Calculated properties

At the r2SCAN level, the (001) facet of Ir₄BaGe₆ (space group I4̄2m, No. 121) (4.5 Å film) shows a work function of 4.9 eV.
At the rVV10 level, the (0001) facet of Pd (space group R3̄m, No. 166) (6.8 Å film) shows a work function of 5.6 eV. Measurements on Pd (Fm-3m) find a work function of 5 eV (polycrystal, preferred literature value).